compound  space group  functional  result
Ti13Ni2  P-1  r²SCAN  titanium 3d occupation number per atom 3.0; occupied Ti 3d band centre relative to EF -1.38 eV; nickel 3d occupation number per atom 8.8; occupied Ni 3d band centre relative to EF -2.69 eV
Ba2RuCuGa6  R-3m  r²SCAN  Ru quadrupolar coupling constant CQ (absolute value) 19.1 MHz; highest NQR transition frequency for Ru 5.73 MHz; Vzz at the Cu nucleus 2.27 ×10²¹ V/m²; (Vxx − Vyy)/Vzz at the Cu site 0.00; Cu quadrupolar coupling constant CQ (absolute value) 12.1 MHz; highest NQR transition frequency for Cu 6.04 MHz